Simulation summary

HSEsol predicts that triclinic Tl8MgSn7P8S32 in P1 has a calculated band gap of 2.3 eV.

HSE gives M-NdTaO4 (remark: 4f levels left out) a calculated least direct gap of 5.83 eV.

HSE predicts that orthorhombic hafnium vanadium oxide HfV2O6 in Pbcn (remark: the magnetic order is undecided) has a magnetic moment of 0.2 μB per atom.

r²SCAN+rVV10 predicts that the (011) surface of triclinic sodium tin oxide Na2SnO2 in P-1 has an ionization energy of 3.9 eV.

band alignment in G0W0 (on r²SCAN's bands) predicts that the (100) surface of α-AlO(OH) (atoms: as cut) has an ionisation energy by G0W0 of 9.87 eV and an electron affinity by G0W0 of 0.57 eV.

HSE predicts that inverse perovskite Sr3GeO in Pnma has a calculated band gap of 0.8 eV.

r²SCAN+rVV10 predicts that tetragonal Rb2TcBr4Cl2 in I4/mmm has a volume of 30 Å³ per atom.

r²SCAN+rVV10 predicts that monoclinic cobalt tantalum oxide CoTaO4 in C2/m (spin polarization neglected) has a volume of 12 Å³ per atom.